First-principles data

According to r2SCAN meta-GGA, an O atom (bonded to 4 In; 3.85 Å from the defect) at interstitial H (charge +1; as a hydroxyl; nearest metals Zn at 2.5 Å, In at 2.6 Å, In at 2.7 Å, In at 2.9 Å and In at 3.1 Å) in amorphous InZnO_x (In/Zn = 5/1) (remark: not checked against measurements; a learned potential made the glass; without the cell's charged background, about 0.2 eV higher per unit of positive charge; with the core hole its sign may differ) has an initial-state oxygen 1s core-electron binding energy minus its mean value in the film without defects of 0.23 eV and a change in the atom's initial-state O 1s binding energy on introducing the defect of 0.41 eV.

According to HSE06 on r²SCAN+rVV10 geometries, tetragonal (P42/nmc) Hf0.5Zr0.5O2 with uncompensated vacancies on 3.12% of the O sites (clamped to the polar phase's (111) plane at 0% biaxial strain, in its own lowest orientation, one quasi-random Hf16Zr16O62 cell) (remark: not checked against measurements) has a theoretical electronic band gap (counting any defect levels) of 1.93 eV.

At the r2SCAN meta-GGA level, an O atom (bonded to 2 In and 2 Zn; 2.73 Å from the defect) at an O vacancy with one H 2.5 Å away (charge -1; as H on metal; the missing O was bonded to 1 In and 3 Zn; the metals nearest to the vacant site are In at 1.6 Å, Zn at 1.8 Å, Zn at 1.8 Å, Zn at 2.1 Å and In at 3.4 Å) in amorphous InZnO_x (In/Zn = 1/2) (remark: such values missed their lab check; a learned potential made the glass; it may ionize in a larger cell; metals trap two of the electrons, and in HSE06 such forms are almost never as stable as charge +1) shows a ¹⁷O quadrupolar coupling constant C_Q of 1.93 MHz and an electric field gradient asymmetry parameter of 0.75.

According to PBEsol + SOC + Landauer transport, Cl at the Σ3 (112)[1-10] symmetric tilt grain boundary (coherent twin) in bcc W (substituting for W, 1.36 solute atoms per nm²) (remark: the same calculation in r2SCAN missed its lab check on pure metals' clean boundaries; may not be converged) has a solute contribution to the specific grain boundary resistance of 0.23 fΩ m², an AR of 1.42 fΩ m², an average reflection probability R of 52.6 % and a Landauer conductance per unit area of 0.3707 ×10¹⁵ S/m².

According to PBE0-D3(BJ)/SMD//B3LYP-D4, acid hydrolysis of the In–As bond in the InAs cluster model In(OH)2(H2O)-AsH2 by aqueous H3O⁺ (6 further explicit waters, etchant at 1 mol/L, hydrolysis) (remark: this method missed its lab check; includes the metal's uptake of water; the metal may hold too few waters) has a free energy of the pre-reaction complex with respect to the isolated reactants at 25 °C of -49.8 kJ mol⁻¹, a G(TS1) − G(separated reactants), 3 H transfers, 25 °C of 34.0 kJ mol⁻¹, a free-energy change at 25 °C from the separated reactants to the intermediate with the bond unbroken and no new group besides water on the metal of -5.6 kJ mol⁻¹ and a product-complex free energy at 25 °C, referenced to the free reactants of 3.2 kJ mol⁻¹.

At the r2SCAN meta-GGA level, S substituting for Si at the coincidence interface of B20 CoSi(001) with bcc Ta(110) (substituting for Si 1.3 Å from the interface plane, one solute atom per 1.15 nm², matched at 6:15 surface cells, rotated by 1°, Ta strained by 2.7% and -3.2%) (remark: not checked against measurements; an idealized interface, with no sites tried inside the Ta; r2SCAN probably overstates its magnetism; the host has moments that may be an artifact; the interface was relaxed in a higher electronic state) shows a ΔE_seg from a substitutional site in bulk CoSi (negative = attractive) of -1.69 eV.

According to HSE06 on r²SCAN+rVV10 geometries, polar orthorhombic (Pca21) HfO2 with La on 6.25% of the cation sites and compensating vacancies on 1.56% of the O sites (clamped to the polar phase's (001) plane at 0% biaxial strain, in its own lowest orientation, one quasi-random Hf30La2O63 cell) (remark: not checked against measurements) has an energy above the polar Pca2_1 film of 0.0 meV per formula unit.

At the RPBE level, B trapped at a vacancy in Fe (elemental iron) [Im-3m] (ferromagnetic, B next to 14 Fe, including the vacancy's formation, B taken from B2H6 with release of H2) (remark: not checked against measurements) shows a solution energy E_sol excluding zero-point energy of 0.78 eV and a zero-point-corrected energy of solution ΔE_sol of 0.39 eV.

At the HSE06 ΔSCF on r²SCAN+rVV10 geometries level, an O atom (in C13H17O4Zr; bonded to C and O; accepting an H bond from O; one of 2 alike) of the adsorbed product of the step O-Zr(MeCp)2(OMe)* + O3 → O-Zr(MeCp)(OMe)(MeCpO3)* (earlier: Zr(MeCp)2Me(OMe) binds at O-H and loses Me as CH4) on low-cristobalite SiO2 (101) facet terminated by single silanols at 4.9/nm² (coverage 0.61 per nm²) (remark: not checked against measurements; the product may have lower forms; less sure, as electrons probably drifted into a level that the hole pulls down) shows a chemical shift ΔEb of the oxygen 1s binding energy relative to oxygen bonded to oxygen in O3 vapour of -2.22 eV.

At the RPBE on r²SCAN+rVV10 geometries level, a shorted capacitor of tetragonal (P4mm) BaTiO3 (001) on SrO-ended SrRuO3(001) and under SrO-ended SrVO3(001) (17 cation planes thick, ending in TiO2, cubic perovskite SrRuO3 and cubic perovskite SrVO3 strained to fit the film, abrupt single-domain model, polarized away from the top interface) (remark: not checked against measurements; sensitive to spin; a band edge is near the Fermi level in r2SCAN+rVV10, so carriers may spill into the film) shows an out-of-plane E-field in the film (negative if depolarizing) of -1.2 MV/cm.

According to DD-r²SCAN, the Sn-Li pair (Sn_Hf–Li_i) in baddeleyite-type hafnium(IV) oxide (net spin 0 μB at charge +1 and 1 μB at charge 0) (remark: one charge is never the lowest (negative U)) has a total mass-weighted distortion ΔQ (+1/0) of 2.46 amu^½ Å and a largest shift in atomic position between the relaxed +1 and 0 charge states of 0.28 Å.

According to HSE06 hybrid DFT, N on O's site near the interface of amorphous Al2O3 on amorphous InGa3Zn2O8 (1.2 Å into the amorphous Al2O3 from interface 1, at a site bonded to 2 Al + 1 Ga, Fermi level at the VBM of amorphous InGa3Zn2O8, against N2 molecules and O2 molecules) (remark: one site in one model; includes a wider rearrangement of the stack; not checked against measurements) has a ΔHf (q = +3) of 0.42 eV.

At the HISS level, an oxygen vacancy (V_O) in the vicinity of the β-Ga2O3(010)/amorphous SiO2 interface (2.4 Å into the β-Ga2O3 from interface 1, at a site bonded to 4 Ga) (remark: one site in one model; shallow levels aren't counted) shows a most stable charge state q with Fermi level at the valence-band maximum of β-Ga2O3 of 2 e and a stable charge state q for EF at conduction-band minimum of β-Ga2O3 of 0.00 e.

At the rev-vdW-DF2 level, one scandium atom incorporated on the nickel sublattice of NiSi at 1.7 Å below the Ni/Si-terminated (111) face (axes b < a < c, Sc relaxes off the site) (remark: this method missed its lab check on pure metals; a host atom moved far off its site; metastable, as a structure with a displaced host atom lies lower) shows a formation energy of substitutional Sc on the Ni site, referenced to solid Sc and ferromagnetic solid Ni of 0.46 eV.

At the harmonic transition-state theory on RPBE//rev-vdW-DF2 level, the reaction Sc(Me-amd)3* → Sc(CH3NC(CH3)NCH2)(Me-amd)2* + H* on Al/Sc-terminated Al3Sc(111) precovered with 6.9 H per nm² (2.03 nm² cell, Me-amd: N,N'-dimethylacetamidinate) (remark: the layer rearranges into a higher form than its reference, and a lower one may exist; the search may have missed a lower arrangement of the layer; may be too fast, as any rise to the separated fragments isn't counted; the reactant is unbound in this method, so this means little) shows a log10 of the forward rate coefficient in s⁻¹ at 200 °C of 1.4, a log10 of the forward rate coefficient in s⁻¹ at 300 °C of 3.5 and a log10 of the forward rate coefficient in s⁻¹ at 400 °C of 4.9.

At the GGA-PBEsol level, Mn grain-boundary diffusion in the (11-21)[1-100] symmetric tilt GB of HCP Ru (remark: the same calculation in r2SCAN missed its lab check) shows an energy of substitutional Mn above the most favourable Mn configuration there of 0.00 eV and an energy of substitutional Mn paired with an Ru-site vacancy, relative to the lowest-energy Mn state there of 2.03 eV.

At the LAK on r²SCAN geometries level, an O atom (bonded to 1 In and 2 Ga; 2.74 Å from the defect) at interstitial H (charge +1; as a hydroxyl; nearest metals Ga at 2.6 Å, In at 2.6 Å, In at 2.8 Å, In at 3.0 Å and In at 3.3 Å) in amorphous In-Ga-Zn-O (In:Ga:Zn = 4:1:1) (remark: such values missed their lab check; a learned potential made the glass; the structure isn't a minimum in HSE06; includes a lasting rearrangement of the glass) shows a ¹⁷O quadrupolar coupling constant C_Q of 6.41 MHz.

According to rev-vdW-DF2, CH3 on CoAl(110), Al/Co-terminated, precovered with CH3 at 7.7 nm⁻² (0.91 nm² cell) (remark: the program warned about an electronic state) has a q_Bader(ads) of -0.52 e, a change in surface work function after adsorption of 0.02 eV and a highest unscaled harmonic adsorbate frequency ω_max of 2962 cm^-1.

At the r²SCAN on HSE06 geometries level, the Fe-Si pair (FeGa–SiGa) in β-gallium sesquioxide (charge +1, spin 5/2, on the Ga site with 4 O at a mean 1.84 Å and the Ga site with 6 O at a mean 2.00 Å, about Cs symmetry, nucleus: Si with 4 O at 1.65 Å, part of the defect, 3.29 Å from the atom with the most spin) shows a spin density integrated over the atom's Voronoi cell of 0.004 electrons.

According to r2SCAN meta-GGA, an In atom (bonded to 5 O; to 6 O without the defect; 2.46 Å from the defect) at an O vacancy holding one H (charge +1; as H on metal; the missing O was bonded to 3 In and 1 Zn; nearest metals In at 2.1 Å, In at 2.2 Å, In at 2.5 Å, Zn at 2.7 Å and In at 3.6 Å) in amorphous In-Zn oxide (In:Zn = 2:1) (remark: not checked against measurements; a learned potential made the glass; includes a lasting rearrangement of the glass; without the cell's charged background, about 0.2 eV higher per unit of positive charge; with the core hole its sign may differ) has an initial-state indium 1s core-electron binding energy minus its mean value in the film without defects of 0.46 eV and a change in the atom's initial-state In 1s binding energy on introducing the defect of 0.42 eV.

According to rev-vdW-DF2, SiH3SiH2 adsorbed on Si-terminated NbSi2(10-12) precovered with 9.1 Cl per nm² (1.53 nm² cell) (remark: the surface itself rearranges; the layer rearranges into a higher form than its reference, and a lower one may exist; an adsorbed state may be short-lived; the layer has a lower arrangement that the search missed; the search may have missed a lower arrangement of the layer; may include a further rebuilding of the surface) has a shortest Si(adsorbate)–Si(surface) bond length of 2.47 Å, a smallest bond length between Si of the adsorbate and Nb of the surface of 2.68 Å, a smallest bond length between H of the adsorbate and Nb of the surface of 1.89 Å, a maximum Si–H bond distance in the adsorbate of 1.75 Å and a Si-Si bond length of the adsorbed species of 2.36 Å.

According to r²SCAN-D4/SMD//B3LYP-D4, the aqueous reaction HCl + Sn(OH)3(OSnF(OH)2) → SnFCl(OH)2 + Sn(OH)4 (undissociated molecules at 1 mol/L in pure water, no explicit solvent) (remark: checked against only a few measurements) has a reaction Gibbs energy ΔrG at 25 °C of -58.6 kJ mol⁻¹.

At the rev-vdW-DF2 level, an ordered monolayer of the thiol C11H24OS (R-SH → RS* + H*, R = 11-hydroxyundecyl, H* on a surface anion) on bare GaN(10-10) (3.04 molecules per nm², 1 per cell) (remark: this kind of calculation missed its lab check; such changes were mostly too negative) shows a ΔWF upon coating (vacuum-level offset, band bending not included) of -0.57 eV.

At the r2SCAN meta-GGA level, an O atom (bonded to 1 Ga and 3 Zn; 3.92 Å from the defect) at interstitial H (charge +1; as a hydroxyl; nearest metals Ga at 2.3 Å, In at 2.5 Å, Zn at 2.5 Å, In at 2.8 Å and In at 3.4 Å) in amorphous InGaZnO4 (remark: such values missed their lab check; a learned potential made the glass; includes a lasting rearrangement of the glass) shows a ¹⁷O quadrupolar coupling constant C_Q of -2.68 MHz and an electric field gradient asymmetry parameter of 0.85.

At the GGA-PBEsol level, La,W-codoped polar orthorhombic Hf0.5Zr0.5O2 (Pca2₁) with 12.5% La and 6.25% W on the cation sites (stress-free, one quasi-random Hf13Zr13La4W2O64 cell, uniform polarization reversal with oxygen crossing the cation planes, through Pbcm) (remark: not checked against measurements) shows a polarisation switching barrier of 151.0 meV per formula unit, a ΔE between final and initial polarization states, E_final − E_initial, with dopants kept on their original sites of -0.8 meV per formula unit and a ½ΔP on switching, c-axis component of 74.4 μC/cm².

According to r²SCAN+rVV10, a surface Ta atom (bonded to 10 Ta, and to Cl of the adsorbate; 0.1 Å above the adsorbate-free surface's top heavy atom; one of 9 alike) beside the adsorbed product of the step TaCl5 → TaCl4* + Cl* on bare Ta(110) (coverage 0.81 per nm²) (remark: the product may have lower forms) has a shortest Ta–Ta bond length of 2.81 Å, a d_max(Ta–Ta) of 3.37 Å and a Ta–Cl bond length to the adsorbate of 2.73 Å.

According to transition-state theory on r²SCAN+rVV10 with PBEsol's prefactor, isolated Zn(ads) at step B (triangular microfacet) of Rh(111) (remark: this method missed its lab check on barriers; the slab's magnetism may be an artefact; the prefactor is assumed, and may be tenfold off) has an exchange rate per path for step descent at 25 °C of 850 s⁻¹, an exchange rate per path for step descent at 100 °C of 64000 s⁻¹, an exchange rate per path for step descent at 250 °C of 9e+06 s⁻¹ and an exchange rate per path for step descent at 400 °C of 1.4e+08 s⁻¹.

According to HSE06 on r²SCAN geometries, an O atom (bonded to 2 In, 1 Ga and 1 Zn; 3.55 Å from the defect) at interstitial H (charge -1; as a hydroxyl; nearest metals Ga at 2.3 Å, Ga at 2.5 Å, Ga at 2.6 Å, Zn at 2.6 Å and In at 2.6 Å) in amorphous In-Ga-Zn oxide (In:Ga:Zn = 2:1:2) (remark: such values missed their lab check; a learned potential made the glass; metals trap two of the electrons, and in HSE06 such forms are almost never as stable as charge +1; includes a lasting rearrangement of the glass) has a ¹⁷O quadrupolar coupling constant C_Q of 2.09 MHz.

According to r²SCAN+rVV10, the reaction ZnEt2 → ZnEt* + Et* (dissociative adsorption) on bare Cu2O(111) (1.24 nm² cell) (remark: not checked against measurements; the reference surface relaxed to a lower form) has an E_rxn of the product vs. separated reactants of -1.56 eV and an E_product − E_separated reactants at the lowest-energy site found of -1.84 eV.

According to HSE06 on r²SCAN geometries, a Zn atom (bonded to 4 O; 3.07 Å from the defect) at interstitial H (charge +1; as a hydroxyl; nearest metals Ga at 2.4 Å, Ga at 2.4 Å, Ga at 2.5 Å, Ga at 2.9 Å and Zn at 3.1 Å) in amorphous GaZnO_x (Ga/Zn = 5/1) (remark: such values missed their lab check; a learned potential made the glass) has a ⁶⁷Zn quadrupolar coupling constant C_Q of -16.9 MHz.

According to HSE06 + transition-state theory with r²SCAN prefactors, an O vacancy holding one H in amorphous In-Zn oxide (In:Zn = 1:5) (mean over sites) (remark: a learned potential made the glass; not checked against measurements; in r2SCAN it would probably ionise first at some sites) has a log₁₀ Γ (Γ in s⁻¹), minimum-barrier hop from metal-bonded H to hydroxyl, charge +1, T = 100 °C of -2.9 and a log₁₀ Γ (Γ in s⁻¹), minimum-barrier hop from metal-bonded H to hydroxyl, charge +1, T = 250 °C of 1.7.

At the RPBE on r²SCAN geometries level, dissolved V in TiSi2 (titanium disilicide) [Cmcm] (rich limits set by the pure elements or spontaneous vacancies, ignoring other compounds) (remark: not checked against measurements) shows an equilibrium activation energy for diffusion by the interstitial mechanism, relative to its most stable site (Ti-rich limit) of 4.79 eV and an equilibrium activation energy for diffusion by the interstitial mechanism, relative to its most stable site (Si-rich limit) of 5.36 eV.